rhombohedral MgHg2ZnTe4 (R3m) by GGA-PBEsol -> Voigt–Reuss–Hill shear modulus 14.47 GPa, modulus of elasticity (Hill average) 38.90 GPa, elastic constant C11 64.89 GPa, elastic constant C12 31.68 GPa, elastic constant C13 27.82 GPa, elastic constant C33 69.80 GPa
rhombohedral Y8S3 (R-3m) by SevenNet-0 (machine-learned potential) -> Voigt–Reuss–Hill shear modulus 13.47 GPa, modulus of elasticity (Hill average) 37.42 GPa, elastic constant C11 69.72 GPa, elastic constant C12 41.16 GPa, elastic constant C13 52.21 GPa, elastic constant C33 89.72 GPa
orthorhombic Ba2Ca2ZnCd (Amm2) by PET-OMat-S (machine-learned potential) -> Voigt–Reuss–Hill shear modulus 9.02 GPa, modulus of elasticity (Hill average) 22.47 GPa, Poisson's ratio (Voigt–Reuss–Hill average) 0.245, polycrystalline longitudinal sound velocity 2.720 km s⁻¹, transverse sound velocity vt of the polycrystalline aggregate 1.581 km s⁻¹, Debye characteristic temperature from elastic data 151.7 K
monoclinic Ca3In4Al2 (C2/m) by PET-MAD-S 1.6 (machine-learned potential) -> Voigt–Reuss–Hill shear modulus 30.12 GPa, modulus of elasticity (Hill average) 72.17 GPa, Poisson's ratio (Voigt–Reuss–Hill average) 0.198, polycrystalline longitudinal sound velocity 4.169 km s⁻¹, transverse sound velocity vt of the polycrystalline aggregate 2.558 km s⁻¹, Debye characteristic temperature from elastic data 286.0 K
monoclinic Sr2Pb4I11Br (Pm) by rVV10 -> Voigt–Reuss–Hill shear modulus 7.02 GPa, modulus of elasticity (Hill average) 18.38 GPa, Poisson's ratio (Voigt–Reuss–Hill average) 0.308
orthorhombic InAl3P3Sb (Pmm2) by PET-MAD-S 1.6 (machine-learned potential) -> Voigt–Reuss–Hill shear modulus 35.56 GPa, modulus of elasticity (Hill average) 90.69 GPa, Poisson's ratio (Voigt–Reuss–Hill average) 0.275, empirically predicted hardness HV 5.370 GPa, polycrystalline longitudinal sound velocity 5.662 km s⁻¹, transverse sound velocity vt of the polycrystalline aggregate 3.154 km s⁻¹
tetragonal Cs2PbCl5Br (I4mm) by GGA-PBEsol -> Voigt–Reuss–Hill shear modulus 6.08 GPa, modulus of elasticity (Hill average) 15.48 GPa, elastic constant C11 20.07 GPa, elastic constant C12 5.49 GPa, elastic constant C13 8.66 GPa
tetragonal Au2Ag3 (I4/mmm) by EAM (force field) -> Voigt–Reuss–Hill shear modulus 33.63 GPa, modulus of elasticity (Hill average) 92.36 GPa, total energy with respect to the R-3m structure 7.42 meV per atom, Poisson's ratio (Voigt–Reuss–Hill average) 0.373, polycrystalline longitudinal sound velocity 3.424 km s⁻¹, transverse sound velocity vt of the polycrystalline aggregate 1.541 km s⁻¹
orthorhombic Mg2Lu3In (Cmmm) by MACE-MPA-0 (machine-learned potential) -> Voigt–Reuss–Hill shear modulus 23.93 GPa, modulus of elasticity (Hill average) 62.09 GPa, Poisson's ratio (Voigt–Reuss–Hill average) 0.297, polycrystalline longitudinal sound velocity 3.341 km s⁻¹, transverse sound velocity vt of the polycrystalline aggregate 1.793 km s⁻¹, Debye characteristic temperature from elastic data 202.3 K
tetragonal Hf4MnPd3 (P4/mmm) by PET-OMat-S (machine-learned potential) -> Voigt–Reuss–Hill shear modulus 33.13 GPa, modulus of elasticity (Hill average) 92.43 GPa, elastic constant C11 178.5 GPa, elastic constant C12 115.6 GPa, elastic constant C13 139.2 GPa, elastic constant C33 179.2 GPa
orthorhombic CoSnAl2 (Cmcm) by MACE-MPA-0 (machine-learned potential) -> Voigt–Reuss–Hill shear modulus 41.71 GPa, modulus of elasticity (Hill average) 110.8 GPa, Poisson's ratio (Voigt–Reuss–Hill average) 0.328, polycrystalline longitudinal sound velocity 5.225 km s⁻¹, transverse sound velocity vt of the polycrystalline aggregate 2.643 km s⁻¹, Debye characteristic temperature from elastic data 349.3 K
MgZn8 (I4/mmm) by PET-OMAD-S (machine-learned potential) -> Voigt–Reuss–Hill shear modulus 5.67 GPa, modulus of elasticity (Hill average) 16.63 GPa, elastic constant C11 92.19 GPa, elastic constant C12 91.48 GPa, elastic constant C13 70.61 GPa, elastic constant C33 113.6 GPa
W2Ir3Pt3 (P-6m2) by SevenNet-l3i5 (machine-learned potential) -> Voigt–Reuss–Hill shear modulus 93.74 GPa, modulus of elasticity (Hill average) 255.0 GPa, elastic constant C11 438.9 GPa, elastic constant C12 246.0 GPa, elastic constant C13 222.5 GPa, elastic constant C33 475.3 GPa
tetragonal Zr3Pt4As4 (I-42m), same cell size and shape as Zr3Pt4Sb4 by GGA-PBEsol -> Voigt–Reuss–Hill shear modulus 33.49 GPa, modulus of elasticity (Hill average) 86.83 GPa, elastic constant C11 102.8 GPa, elastic constant C12 57.35 GPa, elastic constant C13 53.96 GPa, elastic constant C33 103.9 GPa
trigonal tin dibromide (SnBr2) (P-3m1) by vdW-DF-C09 -> Voigt–Reuss–Hill shear modulus 8.76 GPa, modulus of elasticity (Hill average) 22.92 GPa, elastic constant C11 35.29 GPa, elastic constant C12 12.75 GPa, elastic constant C13 15.09 GPa
orthorhombic MgRh4Ga3 (Cmmm) by PET-OMAD-S (machine-learned potential) -> Voigt–Reuss–Hill shear modulus 82.37 GPa, modulus of elasticity (Hill average) 213.0 GPa, Poisson's ratio (Voigt–Reuss–Hill average) 0.293, polycrystalline longitudinal sound velocity 5.343 km s⁻¹, transverse sound velocity vt of the polycrystalline aggregate 2.890 km s⁻¹, Debye characteristic temperature from elastic data 402.5 K